First-principles data

Sb2TeS2 [R3m] was studied in G0W0 with spin-orbit coupling, where its calculated band-gap energy equals 0.52 eV.